Simulation summary

Crystal; Symmetry; Method; Theoretical electronic band gap [eV]
LiTeBr4; Cccm; r2SCAN+rVV10; 0.00